PET-MAD-S 1.6 (machine-learned potential) gives PbGe3Si14C2 [No. 6] (biaxially strained by +2% in the (100) plane) an E(ε) − E(0) of 9.349 meV atom⁻¹ and a half-trace of the in-plane stress tensor (compression negative) of 3.642 GPa. PBEsol predicts that Sc3CoAg2 [No. 123] (biaxially strained by +1.5% in the (001) plane) (remark: doubtful) has an E(ε) − E(0) of 2.911 meV atom⁻¹.